Within DFT-r2SCAN, cubic InIr2Sc (110) (space group Fm-3m) is found to have an E_vac − EF of 4.36 eV.
Within DFT-r2SCAN, the (10-11) surface of LaAl2Ge2 (space group P-3m1) is found to have an E_vac − EF of 3.33 eV.
Within DFT-r2SCAN, orthorhombic Cu2GeTe2Se (010) (space group Imm2) is found to have an E_vac − EF of 4.87 eV.
Within r2SCAN+rVV10, rhombohedral Si3Te4 (0001) (space group R-3m) is found to have an E_vac − EF of 4.59 eV.
tetragonal BiY2O2 (105) (space group I4/mmm) was studied in r2SCAN+rVV10, where its E_vac − EF equals 3.76 eV.
tetragonal Zn2PdTi3 (110) (space group P4mm) was studied in DFT-r2SCAN, where its E_vac − EF equals 4.33 eV.
Within DFT-r2SCAN, hexagonal AlFe3Zr2 (10-11) (space group P63/mmc) is found to have an E_vac − EF of 3.50 eV.
Within DFT-r2SCAN, tetragonal Rh4SrAs2 (201) (space group P42/mnm) is found to have an E_vac − EF of 3.86 eV.
Within DFT-r2SCAN, tetragonal Pt3Sc2Sr (001) (space group P4/mmm) is found to have an E_vac − EF of 2.21 eV.
The (102) surface of Fe2BeSi (space group I4/mmm) was studied in DFT-r2SCAN, where its E_vac − EF equals 4.55 eV.
cubic platinum digermanide (110) (space group Fm-3m) was studied in DFT-r2SCAN, where its E_vac − EF equals 4.65 eV.
rhombohedral Al2Co15Pr2 (01-12) (space group R-3m) was studied in DFT-r2SCAN, where its E_vac − EF equals 3.65 eV.
hexagonal RuTh5Sb3 (0001) (space group P63/mcm) was studied in r2SCAN+rVV10, where its E_vac − EF equals 3.29 eV.
Within DFT-PBEsol, orthorhombic ordered W0.5Mo0.5 (113) (space group Cmmm) is found to have an E_vac − EF of 4.29 eV.
hexagonal La5Sb3 (11-22) (space group P63/mcm) was studied in r2SCAN+rVV10, where its E_vac − EF equals 2.97 eV.
The (221) surface of Mo2IrB2 (space group Pnnm) was studied in DFT-r2SCAN, where its E_vac − EF equals 4.93 eV.
Within DFT-r2SCAN, the (321) surface of Mo3Ir (space group Pm-3n) is found to have an E_vac − EF of 4.29 eV.
Within r2SCAN+rVV10, the (100) surface of rock-salt ScSe (space group Fm-3m) is found to have an E_vac − EF of 3.16 eV.
Within DFT-PBEsol, tetragonal Ru2ZrY (210) (space group P4/mmm) is found to have an E_vac − EF of 3.60 eV.
hexagonal TaSc2B6 (30-32) (space group P6/mmm) was studied in r2SCAN+rVV10, where its E_vac − EF equals 3.99 eV.
The (001) surface of Pr2Co2Al (space group Immm) was studied in DFT-r2SCAN, where its E_vac − EF equals 2.01 eV.
orthorhombic AlGaMg (001) (space group Pnma) was studied in DFT-r2SCAN, where its E_vac − EF equals 3.91 eV.
Within DFT-r2SCAN, the (100) surface of NdNiSb (space group F-43m) (no spin) is found to have an E_vac − EF of 3.35 eV.
orthorhombic MnSrSi2 (150) (space group Cmcm) was studied in DFT-r2SCAN, where its E_vac − EF equals 3.51 eV.